DFT results

At the HSE06 level, interstitial Ar in Dy2O3 in Ia-3 (remark: the guest may have taken a host atom's site; this charge state isn't settled) shows a r_min(Ar–Dy), charge state q = +1 of 2.53 angstrom.